The reaction Hf(NMe2)4 → C8H23HfN4* + H* (by C-H scission; Hf(NMe2)4 = tetrakis(dimethylamido)hafnium) at a full inhibitor layer of (dimethylamino)trimethylsilane (bound by SiMe3(NMe2) → SiC5H14N* + ½ H2; 2.0 per nm²) on clean W(110) (surface cell area 1.48 nm²) was studied in rev-vdW-DF2//r2SCAN+rVV10 (remark: not checked against measurements; an unconfirmed saddle; the inhibitors move aside, over an unknown barrier), where its ETS relative to the separated reactants equals 0.42 eV, its activation energy from the adsorbed state equals 0.99 eV and its inhibitor-induced shift in transition-state energy (inhibited minus uninhibited surface, each at its best site) equals 3.46 eV. Within ωB97M-V//r2SCAN+rVV10, the reaction O-H* + MoO2Cl2 → O-MoO2Cl* + HCl at a full inhibitor layer of (dimethylamino)trimethylsilane (bound by SiMe3(NMe2) + H* → SiC3H9* + C2H7N; 2.8 per nm²) on amorphous SiO₂ surface bearing 4.1 OH groups per nm² (surface cell area 1.45 nm²) (remark: not checked against measurements; one patch of a glass that a learned potential made; the slab has a lower form) is found to have an ETS relative to the separated reactants of 0.68 eV, an activation energy from the adsorbed state of 1.16 eV, an adsorbed-product state energy with respect to the isolated reactants of -0.06 eV and a reaction energy between isolated reactants and isolated products of 0.13 eV. Within optB88-vdW//r2SCAN+rVV10, the reaction [C5H9O2]* + Hf(NMe2)4 → NMe2* + [C5H9O2]Hf(NMe2)3* (Hf(NMe2)4 = tetrakis(dimethylamido)hafnium) at a full inhibitor layer of pivalic acid (bound by tBuCOOH → C5H9O2* + ½ H2; 3.8 per nm²), less one molecule per cell, on clean Ru(0001) (surface cell area 1.57 nm²) (remark: not checked against measurements) is found to have an ETS relative to the separated reactants of 0.97 eV and an activation energy from the adsorbed state of 2.24 eV. Within optB88-vdW//r2SCAN+rVV10, the reaction [C2H3O2]* + Ru(tmm)(CO)3 → [C2H3O2]Ru(tmm)(CO)2* + CO (Ru(tmm)(CO)3 = tricarbonyl(trimethylenemethane)ruthenium) at a full inhibitor layer of acetic acid (bound by AcOH + OH* → C2H3O2* + H2O; 5.4 per nm²) on amorphous Al2O3 with 7.2 OH per nm² (1.11 nm² cell) (remark: not checked against measurements; an unconfirmed saddle; one patch of a glass that a learned potential made; the reference layer relaxed to a lower form; the slab has a lower form) is found to have an ETS relative to the separated reactants of 1.01 eV and an activation energy from the adsorbed state of 1.71 eV.